Calculated properties

| Crystal | System | Functional | Remark | Hf 4f7/2 BE shift from the substrate signal [eV] |
|---|---|---|---|---|
| pristine am-HfO2 surface | surface Hf atom (bonded to 6 O, and to O of the adsorbate; 2.0 Å below the adsorbate-free surface's top heavy atom) beside reacted acetylacetone (enol) (split into C5H7O2 (on Hf) and H (on O)), adsorbed at a surface density of 0.84 × 10¹⁴ per cm² | HSE06 ΔSCF on r2SCAN+rVV10 geometries | its lab check passed, but had no case like this; one small patch, and a learned potential made the glass; other products may be lower; less sure for a transition metal in a compound | 0.16 |